Simulation summary

compound; symmetry; functional; result
CuC10N4H4S4Cl2; P-1, no. 2; HSE06; magnitude of the largest Cu magnetic moment within atomic spheres 0.69 μ_B
CrTaO4; I41md; HSE06; magnitude of the largest Cr magnetic moment within atomic spheres 2.46 μ_B